First-principles data

## Zr3GeO8 (#121), substitutional tin impurity at the germanium site (SnGe), 1 in every 4 substituted
r2SCAN results
lattice constant a: 5.038 Å
lattice constant c: 10.50 Å
mean distance from the doped site to its 4 nearest neighbours: 1.950 Å
change in volume per atom: 1.024 %

## cobalt(III) chloride (CoCl3) (#148)
r²SCAN+rVV10 results
remark: doubtful
mean electron effective mass: 4.42 electron masses

## NbGeAs (P4/nmm), neutral Ge interstitial, 24-atom cell
HSE06 results
density of states within about 0.4 eV of the Fermi level: 0.295 states/eV per atom

## ScHfZn2, film, in (110) orientation,, roughly 9 angstroms thick
PBEsol results
density of states within about 0.2 eV of the Fermi level: 0.983 states/eV per atom